According to DFT-LDA, Hg3S2Se (space group Immm) has a formation energy of -0.1 eV per atom. At the DFT (PBEsol) level, CdTlAsSe (space group R3m) shows a bulk elastic modulus of 48 GPa.